Computed values

magnesium orthotellurate (Mg3TeO6) (R-3) by GGA-PBEsol => lattice constant a 8.610 Å, lattice constant c 10.36 Å, density 4.442 g/cm³, mean distance to the nearest neighbour 1.961 Å, mean distance from Te to its 6 nearest neighbours 1.933 Å; vs observed: a = 8.615, c = 10.315 Å (single crystal, X-ray diffraction), density = 4.45 g/cm³ (single crystal, X-ray density, X-ray diffraction)
IrCoNiSi6 (I4mm) by GGA-PBE => lattice constant a 3.864 Å, lattice constant c 16.77 Å, density 6.346 g/cm³, mean distance to the nearest neighbour 2.353 Å, shortest distance between two atoms 2.316 Å
SiC (P3m1), B substituting for C (site 5 of 5), 1 in 20 by GGA-PBE => lattice constant a 3.101 Å, lattice constant c 12.74 Å, mean distance from the doped site to its 4 nearest neighbours 1.956 Å, change in volume per atom 1.096 %
Sb2STe2 (R3m) by PBE+D3(BJ) => lattice constant a 4.138 Å, lattice constant c 28.60 Å, density 6.236 g/cm³, mean distance to the nearest neighbour 2.894 Å, mean spacing of the layers 9.533 Å
VReB4 (P-6m2) by GGA-PBEsol => lattice constant a 2.852 Å, lattice constant c 7.507 Å, density 8.808 g/cm³, mean distance to the nearest neighbour 1.916 Å, shortest distance between two atoms 1.772 Å
HfZrSi2O8 (I-4m2) by GGA-PBEsol => lattice constant a 6.601 Å, lattice constant c 5.974 Å
IrPd2Ni5Si8 (Pm), substitutional Li impurity at the Ni site (LiNi) (site 2 of 5), doped with 10% lithium by GGA-PBE => lattice constant a 5.323 Å, lattice constant b 3.401 Å, lattice constant c 11.81 Å, mean distance from the doped site to its 10 nearest neighbours 2.572 Å, change in volume per atom 0.637 %
Mg2ZnO3 (P-6m2), substitutional In impurity at the Mg site (InMg) (site 3 of 3), site fraction 1/16 by r²SCAN => lattice constant a 3.494 Å, lattice constant c 12.86 Å, mean distance from the doped site to its 5 nearest neighbours 2.150 Å, change in volume per atom 2.255 %
Ti3N2O3 (Cm) by r²SCAN => lattice constant a 9.705 Å, lattice constant b 3.831 Å, lattice constant c 9.845 Å, β of the conventional cell 90.51 °
Zr3C2N (P-31m) by GGA-PBEsol => lattice constant a 5.619 Å, lattice constant c 5.449 Å, density 6.947 g/cm³, mean distance to the nearest neighbour 2.309 Å, shortest distance between two atoms 2.301 Å
hexagonal La2O3 (P-3m1), Ba substituting for La, 1 in 12 by GGA-PBE => lattice constant a 3.969 Å, lattice constant c 6.217 Å, mean distance from the doped site to its 7 nearest neighbours 2.752 Å, change in volume per atom 2.190 %
SnGeSiN4 (Pm) by GGA-PBE => lattice constant a 8.043 Å, lattice constant b 3.152 Å, lattice constant c 8.177 Å